First-principles data

Calculations on gaseous IrO2H2 (name: dihydridodioxoiridium) with r²SCAN-D4//ωB97X-D3(BJ) (remark: not checked against measurements; a ground state's spin is unsure) yield an adiabatic electron affinity of 1.71 eV and a vertical detachment energy (VDE) of the anion of 2.28 eV.

With HSE06-D3(BJ)//r²SCAN+rVV10, we obtain for the reaction O-H* + MoCl5 → O-MoCl4* + HCl at a full inhibitor layer of trimethoxy(propyl)silane (bound by Si(nPr)(OMe)3 + H* → SiC5H13O2* + CH4O; 2.0 per nm²) on amorphous TiO<sub>2</sub> with 4.1 OH/nm² (1.46 nm² cell) (remark: not checked against measurements; from a constrained structure, not a true saddle; one patch of a glass that a learned potential made) an apparent activation energy relative to the separated reactants of -0.07 eV, an activation energy E<sub>a</sub> referenced to the adsorbed state of 0.80 eV and an increase in TS energy caused by the inhibitor, relative to the uninhibited surface, each at its best site of 1.05 eV.

With r²SCAN+rVV10, we obtain for an N atom (bonded to 2 C and Sn; N-C 1.44 to 1.46 Å, N-Sn 2.06 Å; one of 2 alike) of intact adsorbed Sn(NMe2)4 on bare Si(100) p(2×2) surface with tilted dimers (coverage 0.85 per nm²) (remark: at best metastable, as a reacted form is lower) a Δz above the uppermost heavy atom of the adsorbate-free surface of 2.7 angstrom.

With LAK on r²SCAN geometries, we obtain for an In atom (bonded to 6 O at 2.09 to 2.61 Å) in amorphous In-Ga-Zn oxide (In:Ga:Zn = 2:1:1) (defect-free, quenched sample 2) (remark: such values missed their lab check, which had only other elements; a learned potential made the glass) a quadrupole coupling constant C_Q of ¹¹⁵In of 156 MHz.

Calculations on the gas-phase protolysis Al(CH3)2Cl + N2H4 → Al(NH2NH)(CH3)Cl + CH4 with PBE0-D3(BJ)//ωB97X-D3(BJ) yield an enthalpy of reaction at 298 K of -99.6 kJ mol⁻¹.

With B2GP-PLYP-D3(BJ)//ωB97X-D3(BJ), we obtain for the gas-phase dissociation CoCl2(py) → CoCl2 + pyridine (py: pyridine) (remark: not checked against measurements) a dissociation energy at 0 K of 1.38 eV.

With RPBE//r²SCAN+rVV10, we obtain for the reaction HCl(g) → Cl(surface) + 1/2 H2(g) on Ir(111) slab, initially bare, with Cl surface coverage of 1.3 atoms per square nanometre (0.76 nm² cell) (remark: r2SCAN+rVV10 missed its lab check) an average reaction energy from zero to this coverage of -0.34 eV.

With r²SCAN+rVV10, we obtain for the reaction N-H* + SiH3(NMe2) → N-SiH3* + HNMe2 (first ligand exchange) on β-Si<sub>3</sub>N<sub>4</sub>(0001) with respective NH<sub>2</sub> and NH surface densities of 6.0 and 6.0 nm⁻² (1.50 nm² cell) a highest occupied level of the slab relative to the vacuum level after the reaction and removal of any gaseous product of -4.54 eV, an E<sub>LUMO</sub> of the reacted slab vs. vacuum (any gas-phase product removed) of -0.65 eV and an outward dipole moment change Δμ per cell after the reaction step, relative to the surface before it, excluding any gas-phase product of -0.25 e Å.

With PBEsol, we obtain for perovskite CaTiO<sub>3</sub> with 1 substitutional Mg_Ti and 1 V_O in 8 formula units (lowest arrangement found, stress-free, space group P1, pseudocubic axes a ≤ b ≤ c) (remark: not checked against measurements; includes local shifts around the defects) a polar displacement parallel to a averaged over titanium sites of 0.005 angstrom, a mean Ti polar displacement ⟨u<sub>b</sub>⟩ of 0.011 angstrom and an average Ti polar off-centering along c of 0.045 angstrom.

Calculations on the reaction SiI2* → SiI* + I* on Ni/Si-terminated NiSi(010) (axes b < a < c) with harmonic transition-state theory on optB88-vdW//rev-vdW-DF2 (remark: the same calculation in rev-vdW-DF2 missed its lab check on barriers) yield a log10(k<sub>f</sub>/s⁻¹) at 200 °C of 10.3, a log10(k<sub>f</sub>/s⁻¹) at 300 °C of 10.8, a log10(k<sub>f</sub>/s⁻¹) at 400 °C of 11.1, a log10 of the reverse rate constant in s⁻¹ at 300 °C, per site at unit coverages of 8.6 and a log10 of the reactive sticking coefficient at 300 °C of 0.0.

With r²SCAN ΔSCF on r²SCAN+rVV10 geometries, we obtain for a C atom (in C3H9HfNO; bonded to 2 H, N and C) of the adsorbed product of the step (O)2Hf(NEtMe)2* + H2O → (O)2Hf(NEtMe)(OH)* + HNEtMe (earlier: Hf(NEtMe)4 binds at O-H and loses NEtMe as HNEtMe, then the grafted group loses NEtMe as HNEtMe to another O-H) on hydroxylated m-HfO<sub>2</sub>(-111) with terminal and bridging OH coverages of 2.3 and 2.3 nm⁻² (coverage 0.76 per nm²) (remark: not checked against measurements; the product may have lower forms) a carbon 1s core-electron binding energy shift (ΔCEBE) from C bonded to 2 H, N and C in gaseous tetrakis(ethylmethylamino)hafnium of -0.04 eV, an initial-state part of the C 1s shift (relative to C bonded to 2 H, N and C in gaseous Hf(NEtMe)4) of 0.67 eV and a final-state (screening) part of the C 1s shift (relative to C bonded to 2 H, N and C in gaseous Hf(NEtMe)4) of -0.71 eV.

With optB88-vdW//r²SCAN+rVV10, we obtain for the reaction CoCp(CO)2 → Co(C5H5)(CO)* + CO* (CoCp(CO)2 = dicarbonyl(cyclopentadienyl)cobalt) at a full inhibitor layer of bis(dimethylamino)dimethylsilane (bound by SiMe2(NMe2)2 → SiC6H17N2* + ½ H2; 1.9 per nm²) on clean Ru(0001) surface (1.57 nm² cell) (remark: not checked against measurements; the inhibitors move aside, over an unknown barrier) a reaction energy from the separated reactants to the adsorbed products of -2.28 eV.

With r²SCAN+rVV10, we obtain for a surface Al atom (bonded to 7 Al, and to O of the adsorbate; 0.3 Å above the adsorbate-free surface's top heavy atom) beside intact adsorbed acetylacetone (enol) on clean Al(111) surface (coverage 0.91 per nm²) a lower end of the Al–Al bond-length range of 2.77 angstrom, a largest bonded Al–Al distance of 3.01 angstrom and a surface–adsorbate Al–O bond length of 1.95 angstrom.

With LAK on r²SCAN geometries, we obtain for an O atom (bonded to 1 In and 3 Zn; 2.58 Å from the defect) at an O vacancy holding one H (charge -1; as H on metal; the missing O was bonded to 2 In and 2 Zn; nearest metals Zn at 1.6 Å, In at 1.9 Å, Zn at 2.3 Å, In at 2.8 Å and Zn at 3.5 Å) in amorphous In-Ga-Zn-O (In:Ga:Zn = 1:1:2) (remark: such values missed their lab check; a learned potential made the glass; metals trap two of the electrons, and in HSE06 such forms are almost never as stable as charge +1; the sign means little, as η is near 1) a ¹⁷O C_Q of -1.72 MHz.

With binary-encounter-Bethe (BEB) theory on Hartree-Fock orbitals with an ωB97M-V threshold, we obtain for gaseous Rh(allyl)3 (name: tris(allyl)rhodium) (remark: not checked against measurements; Hartree-Fock's electronic state may differ from DFT's) a Maxwellian electron-impact ionization rate coefficient at T<sub>e</sub> = 2 eV of 1.1e-15 m³/s, a Maxwellian electron-impact ionization rate coefficient at T<sub>e</sub> = 3 eV of 7.2e-15 m³/s, a Maxwellian electron-impact ionization rate coefficient at T<sub>e</sub> = 5 eV of 4.1e-14 m³/s and a Maxwellian electron-impact ionization rate coefficient at T<sub>e</sub> = 10 eV of 2e-13 m³/s.

Calculations on gaseous CoCp (name: (cyclopentadienyl)cobalt) with CCSD(T)//ωB97X-D3(BJ) (remark: not checked against measurements) yield a VEA of 0.82 eV.

With ωB97M-V/C-PCM//B3LYP-D4, we obtain for the aqueous cleavage of the Si-Si bond of SiH2(OH)-SiH2BH3⁻ (a cluster model of boron-doped silicon) by HF2⁻ (3 further explicit waters, etchant at 1 mol/L, associative path) (remark: this method missed its lab check; no saddle was found, so a constrained structure stands in for it; continuum solvation is poor at so high a charge) a ΔG‡(TS1) vs. separated reactants (Si–F formation, 25 °C) of 63.2 kJ mol⁻¹.

With ωB97M-V//ωB97X-D3(BJ), we obtain for the gas-phase dissociation IF6⁺ → IF5⁺ + F (remark: not checked against measurements; unsure, as CCSD(T) disagrees) a ΔE<sub>diss</sub>(0 K) of 3.20 eV.

Calculations on bis(tert-butylimido)bis(dimethylamido)molybdenum adsorbed on a full inhibitor layer of pyridine (bound by pyridine → C5H4N* + ½ H2; 4.6 per nm²) on clean Mo(110) surface (1.54 nm² cell) with optB88-vdW//r²SCAN+rVV10 (remark: not checked against measurements) yield an energy of molecular adsorption, with negative values meaning bound of -0.98 eV.

Calculations on the gas-phase reaction Si(CH3)3(NHSi(CH3)3) + cyclo[OSiH2OSiH2OSiH2OSiH2] → Si(CH3)3(NHSiH2OSiH2OSiH2OSiH2OSi(CH3)3) (second reactant: a molecular model of a siloxane ring of four Si; surface modeled: silica) with transition-state theory with Eckart tunneling on ωB97M-V//ωB97X-D3(BJ) (remark: not checked against measurements) yield a log10(k<sub>∞</sub>/k<sub>coll</sub>) at 100 °C of -24.5, a log10(k<sub>∞</sub>/k<sub>coll</sub>) at 200 °C of -21.1, a log10(k<sub>∞</sub>/k<sub>coll</sub>) at 300 °C of -18.9 and a log10(k<sub>∞</sub>/k<sub>coll</sub>) at 400 °C of -17.2.

Calculations on the Y–Ag pair (neutral atoms, isolated) (lowest electronic state found, relative to the separate atoms) with scalar-relativistic Hartree-Fock (remark: not checked against measurements) yield an interatomic potential at 2.2 Å of 1.982 eV and an interatomic potential at 2.4 Å of 0.725 eV.

With ωB97X-D3(BJ), we obtain for gaseous GeH2(NCMe) (name: (acetonitrile)dihydridogermanium) a centre-to-ligand Ge–H distance of 1.587 angstrom, a r(Ge-N) of 2.141 angstrom, an angle H-Ge-H of 93 deg and a hydrogen–germanium–nitrogen angle of 87 deg.

Calculations on As2 Cu2 Sr1 (I4/mmm, #139) (r2SCAN structure) with r²SCAN + SOC yield an a-axis ρ₀λ figure of merit in the constant-mean-free-path approximation of 17.7 ×10⁻¹⁶ Ω m², a resistivity–mean free path product for transport along c, constant-λ approximation of 24.4 ×10⁻¹⁶ Ω m² and a ρλ (constant λ, from direction-averaged σ) of 19.4 ×10⁻¹⁶ Ω m².

With transition-state theory on RPBE//r²SCAN+rVV10, we obtain for the reaction AsH3(g) → AsH2* + H* (dissociative adsorption) at the two atoms of one dimer (bare Si and bare Si) on clean Si(001)-(2×1) with one As substituted at the closest like top-layer site that is not bonded to the reaction site (2.36 nm² cell) (remark: r2SCAN+rVV10 missed its lab check on barriers; a lower path may exist) a log10 of the number of barrier crossings per second per free site from the gas at 1 Torr, 400 °C of 1.0, a log10 of the number of barrier crossings per second per free site from the gas at 1 Torr, 600 °C of 1.4, a log10 of the number of barrier crossings per second per free site from the gas at 1 Torr, 800 °C of 1.6 and a log10 of the number of barrier crossings per second per free site from the gas at 1 Torr, 1000 °C of 1.9.